DFT results

Compound  Space group  Case  Theory  E<sub>f</sub> [eV per atom]
Cu3 W1  P-1, #2  -  r2SCAN  0.05
B6 Ga1 Mn22  F-43m, #216  -  r2SCAN  -0.14
Co1 Ge4 Mn11  Pmm2, #25  -  r2SCAN  -0.13
Fe5CoGe2  Pn-3m  -  r2SCAN  -0.06
Bi2 Ga4 Sb2 Sr1  P-3m1, #164  -  r2SCAN+rVV10  -0.30
Co9 Fe2 Ga4 W1  P4/mmm, #123  -  r2SCAN  -0.13
Ba5 O11 Re3  Immm, #71  -  HSE06  -2.23
Ca1 O5 Ru2  Pbam, #55  -  r2SCAN  -1.66
Al3 B6 Be1 H3 O16  R3m, #160  -  r2SCAN  -2.53
CuMgCrTe3  R3m  -  r2SCAN+rVV10  -0.47
Nb1 O5 Sc2  Pbcn, #60  -  r2SCAN  -3.41
P2 Se7 Sr1  P2<sub>1</sub>, #4  NM calculation  r2SCAN  -0.52
Cr2WSe5  C2/m  -  r2SCAN+rVV10  -0.66
CuAu-I-type MnPd  -  -  r2SCAN  -0.55
Fe1 Rh1 Zr2  Fm-3m, #225  -  r2SCAN  -0.44
Rh1 Sb5 Ti10  I422, #97  -  r2SCAN  -0.60